First-principles data

amorphous SiO₂ on an amorphous InGaZnO₄ substrate, In atom (bonded to 5 O at 2.04 to 2.37 Å; 2.9 Å from the defect's centre; 2.2 Å into the amorphous InGaZnO4 from the interface) at a Ga vacancy with added H (charge 0; 2.8 Å into the amorphous InGaZnO4 from the interface) in a stack
functional: PBEsol ΔSCF on HSE06 geometries
remark: atoms' shifts narrowly missed their lab check; one small model of the interface; includes a wider rearrangement of the stack
In 3d binding energy shift with respect to the same atom without the defect: 0.64 eV
initial-state term of ΔE_B(In 3d) relative to the same atom in the defect-free model: 0.72 eV
In 3d chemical shift due to final-state effects, relative to the same atom in the defect-free system: -0.08 eV

homogeneous gas-phase step Zr(N(CH₃)₂)4 + H ⟶ H₂ + Zr(CH₃NCH₂)(N(CH₃)₂)3
functional: transition-state theory with Eckart tunneling on r2SCAN-D4//ωB97X-D3(BJ)
remark: not checked against measurements
log₁₀ of the rate coefficient in cm³ molecule⁻¹ s⁻¹ at 100 °C in the high-pressure limit: -8.7
log₁₀ of the rate coefficient in cm³ molecule⁻¹ s⁻¹ at 200 °C in the high-pressure limit: -8.8
log₁₀ of the rate coefficient in cm³ molecule⁻¹ s⁻¹ at 300 °C in the high-pressure limit: -8.8
log₁₀ of the rate coefficient in cm³ molecule⁻¹ s⁻¹ at 400 °C in the high-pressure limit: -8.9

O vacancy near the HfO₂/SiO₂/Si₀.₇₅Ge₀.₂₅(001) interface (Si₀.₇₅Ge₀.₂₅ strained to Si), 0.7 Å into the amorphous SiO2 from interface 1, the upper (001) face of Si0.75Ge0.25 against SiO2, total charge 0, reaction: Si-Si + HF → Si-F + H-Si
functional: r2SCAN + transition-state theory with a kT/h prefactor
remark: one path at one site in one model; not checked against measurements
base-10 logarithm of the zero-point-corrected forward rate in s⁻¹ at 125 °C: 1.1
base-10 logarithm of the zero-point-corrected forward rate in s⁻¹ at 400 °C: 6.1

bare hexagonal La2O3(0001), Si atom (in Cl3Si; bonded to 3 Cl, and to O of the surface) of reacted SiCl4 (split into Cl3Si (on La and O) and Cl (on La)), coverage 0.83 per nm²
functional: r2SCAN ΔSCF on r2SCAN+rVV10 geometries
remark: its lab check passed, but had no case like this; other products may be lower; a little less sure, as it converged slowly
Si 2p3/2 core-level binding energy (CLBE, from the surface's pre-adsorption vacuum level, aligned to one measured peak): 108.19 eV

zinc-blende gallium(III) arsenide (space group F4̄3m), palladium dopant on a gallium site, charge 0, spin 3/2, about Td symmetry, nucleus: As with 4 Ga at 2.45 to 2.46 Å, 6.18 Å from the atom with the most spin, mean of 12 alike
functional: DFT-HSE06
remark: the ground state is unsure; the isotropic part lacks core polarization; in a test radical the isotropic part was over 25% off the all-electron value
isotropic hyperfine coupling to arsenic-75: 12.5 MHz
axial component T of the As-75 hyperfine tensor (A∥ = a_iso + 2T): 3.98 MHz

splitting of surface-bound CH₃NH₂ into surface-bound CH₃NH and one hydrogen adatom on the molybdenum/silicon-terminated (110) face of tetragonal MoSi₂
functional: rev-vdW-DF2
remark: this method missed its lab check
E_a from the adsorbed reactant: 1.43 eV
saddle-point energy with respect to the gaseous reactant: 0.06 eV

Pt (space group Fm-3m), in tension along [100], other stresses relaxed
functional: DFT-r2SCAN
remark: a lower, probably false magnetic state was set aside; sensitive to the electronic smearing; past the first instability in r2SCAN
true stress σ at a tensile strain of 37.5%: 28.0 GPa
true stress σ at a tensile strain of 40%: 27.6 GPa

amorphous In-Ga-Zn oxide (In:Ga:Zn = 10:1:1), O atom (bonded to 2 In, 1 Ga and 1 Zn; 3.57 Å from the defect) at an O vacancy holding two H (charge +2; as one H on metal and a hydroxyl; the missing O was bonded to 2 In and 1 Ga; nearest metals Ga at 1.8 Å, In at 2.0 Å, In at 2.3 Å, In at 3.2 Å and In at 3.5 Å)
functional: DFT-r2SCAN
remark: such values missed their lab check; a learned potential made the glass
NQCC C_Q for ¹⁷O: 3.31 MHz
electric-field-gradient (EFG) asymmetry η: 0.39

amorphous In-Ga-Zn oxide (In:Ga:Zn = 2:1:3), Zn atom (bonded to 4 O; 3.53 Å from the defect) (the lower in coupling of 2 such) at an O vacancy (charge 0; the missing O was bonded to 3 In; nearest metals In at 1.9 Å, In at 2.0 Å, In at 2.6 Å, Ga at 2.7 Å and Ga at 3.2 Å)
functional: HSE06 on r2SCAN geometries
remark: such values missed their lab check; a learned potential made the glass
⁶⁷Zn quadrupole coupling constant (C_Q): 25.5 MHz

baddeleyite (zirconium dioxide), chlorine dopant on an oxygen site paired with a calcium dopant on a zirconium site, charge 0, spin 1/2, on the O site with 3 Zr at a mean 2.09 Å, about C1 symmetry, nucleus: Zr with 7 O at 2.06 to 2.24 Å, 2.22 Å from the atom with the most spin
functional: r2SCAN on HSE06 geometries
remark: this charge is never the stable one
⁹¹Zr quadrupole coupling constant C_Q: -27.4 MHz
∫(ρ↑ − ρ↓) dV over the atom's Voronoi cell: -0.010 electrons

gas-phase protolysis MoHCp(CO)3 + HCOOH → MoH(HCOO)(CO)3 + CpH
functional: r2SCAN-D4//ωB97X-D3(BJ) (ωB97X-V for some structures)
remark: the same calculation in ωB97M-V missed its lab check on transition metals' reaction enthalpies
enthalpy change of the reaction at 298 K: 112.7 kJ mol⁻¹

nitrided SiO₂ on Si₀.₇₅Ge₀.₂₅(110) pseudomorphic to Si, Si atom (bonded to 2 Si at 2.34 to 2.38 Å and 1 Ge at 2.40 Å; 0.0 Å from the defect's centre; 0.3 Å into the Si0.75Ge0.25 from the interface) at a Si dangling bond (backed by two Si and one Ge) (charge -1; 0.3 Å into the Si0.75Ge0.25 from the interface) in a stack
functional: r2SCAN ΔSCF on HSE06 geometries
remark: atoms' shifts narrowly missed their lab check; one small model of the interface; the frozen core made Si's shifts 12% too large in test molecules
Si 2p binding energy shift with respect to the same atom without the defect: -1.44 eV

gas-phase dissociative ionization e⁻ + La(NH2)(NEtMe)2 → La(NEtMe)2 + NH2⁺ + 2 e⁻
functional: r2SCAN-D4//ωB97X-D3(BJ)
remark: not checked against measurements
thermochemical threshold E_th(0 K): 14.91 eV

non-crystalline Ga-Zn oxide of metal composition Ga:Zn = 2:1, Zn atom (bonded to 4 O at 1.92 to 2.05 Å), defect-free, melt-quenched sample 4
functional: HSE06 on r2SCAN geometries
remark: such values missed their lab check; a learned potential made the glass
⁶⁷Zn quadrupole coupling constant (C_Q): -10.7 MHz

wurtzite AlN (space group P63mc), Re on Al's site, net spin 1 μB at charge +3 and 2 μB at charge +2
functional: DFT-r2SCAN
remark: such energies were too low in their lab check
vertical emission energy for radiative capture of an electron by the defect in charge state +3: 4.05 eV
optical ionization energy (vertical) for hole detrapping from charge +3: 0.85 eV

tantalum phosphide (space group I4₁md), suspended (001)-oriented film, 2.85 nm in thickness,, 20 atomic layers thick, inequivalent surfaces, Ta termination on top, in-plane current along the less conductive <100> direction at 300 K
functional: RPBE on rescaled r2SCAN geometries
remark: not checked against measurements; functionals differ widely on its moments
width-normalized ballistic conductance at ΔE_F = -0.2 eV: 12.1 G₀/nm
width-normalized ballistic conductance at ΔE_F = -0.1 eV: 11.1 G₀/nm
width-normalized ballistic conductance at ΔE_F = +0.1 eV: 6.57 G₀/nm
width-normalized ballistic conductance at ΔE_F = +0.2 eV: 5.17 G₀/nm

TiO2 (space group I41/amd), anatase structure, in tension along [001], other stresses relaxed
functional: DFT-PBEsol
true stress σ at a tensile strain of 15%: 14.2 GPa

magnesia (space group Fm3̄m), missing magnesium atom paired with a titanium dopant on a magnesium site, charge +1, spin 1/2, about Cs symmetry, nucleus: Ti with 6 O at 1.87 to 2.11 Å, part of the defect, 4.57 Å from the atom with the most spin
functional: PBEsol on HSE06 geometries
remark: HSE06, which gave the structure, may spread the hole too far
∫(ρ↑ − ρ↓) dV over the atom's Voronoi cell: -0.001 electrons

antipolar orthorhombic (Pbca) Hf0.25Zr0.75O2 with Si on 3.12% of the cation sites, stress-free, one quasi-random Zr24Hf7SiO64 cell
functional: DFT (LDA)
remark: not checked against measurements
pseudocubic short-axis length: 4.967 Å
b_pc (a_pc ≤ b_pc ≤ c_pc): 5.021 Å
longest pseudocubic lattice parameter: 5.186 Å

iridium (space group Fm3̄m), cleavage fracture on (210) planes, interlayer spacing 0.86 Å at the cleavage plane
functional: DFT-r2SCAN
cohesive stress at a rigid separation of 1.05 Å: 33.4 GPa
cohesive stress at a rigid separation of 1.4 Å: 27.4 GPa
cohesive stress at a rigid separation of 1.9 Å: 17.7 GPa
cohesive stress at a rigid separation of 2.6 Å: 7.57 GPa
cohesive stress at a rigid separation of 3.6 Å: 1.86 GPa

reaction iPr-dad* → CH3CH(CH3)NCHCH* + CH3CH(CH3)N* on Al-terminated NiAl(100), iPr-dad: 1,4-diisopropyl-1,4-diazabutadiene
functional: r2SCAN+rVV10//rev-vdW-DF2
remark: the same calculation in rev-vdW-DF2 missed its lab check
E_a from the adsorbed reactant: 0.64 eV
saddle-point energy with respect to the gaseous reactant: -3.83 eV

HfO2 (space group Pca21), C on O's site next to Zr on Hf's site, charge +1, spin 1/2, on the O site with 4 Hf at a mean 2.18 Å, about C1 symmetry, nucleus: Hf with 7 O at 2.03 to 2.25 Å, 4.51 Å from the atom with the most spin
functional: DFT-HSE06
remark: the electron may be partly the host's own
∫(ρ↑ − ρ↓) dV over the atom's Voronoi cell: 0.005 electrons
N_p↑ − N_p↓ in the atom's PAW sphere: 0.001 electrons
atomic d spin population ρ_d (PAW sphere): 0.005 electrons

amorphous In-Ga-Zn oxide (In:Ga:Zn = 3:2:1), O atom (of a hydroxyl; neighbours Zn at 2.03 Å (which has 3 O), In at 2.23 Å (6 O); H at 0.985 Å; 0.98 Å from the defect) at interstitial H (charge +1; as a hydroxyl; nearest metals Zn at 2.4 Å, In at 2.6 Å, Zn at 2.8 Å, Ga at 3.2 Å and Ga at 3.4 Å), 1 eV broadening, energy scale calibrated to ZnO's measured peak
functional: r2SCAN with half a core hole
remark: such values missed their lab check; a learned potential made the glass
O K-edge XANES onset energy at σ = 0.25 Mb: 532.88 eV
O K-edge XAS centroid (528–548 eV): 539.73 eV
O K-edge NEXAFS peak position (1st of 3): 534.4 eV
O K-edge absorption peak energy (2nd of 3 peaks): 540.6 eV
O K-edge XAS peak energy E_peak (3rd of 3): 545.0 eV

ZnTe (space group F-43m), in tension along [100], other stresses relaxed
functional: DFT-r2SCAN
transverse strain ε_⊥ orthogonal to [010] and the load under an applied tensile strain of 1%: -0.4 %
transverse strain ε_⊥ orthogonal to [010] and the load under an applied tensile strain of 2.5%: -0.9 %
transverse strain ε_⊥ orthogonal to [010] and the load under an applied tensile strain of 5%: -1.6 %
transverse strain ε_⊥ orthogonal to [010] and the load under an applied tensile strain of 7.5%: -2.4 %
transverse strain ε_⊥ orthogonal to [010] and the load under an applied tensile strain of 10%: -3.0 %
transverse strain ε_⊥ orthogonal to [010] and the load under an applied tensile strain of 12.5%: -3.6 %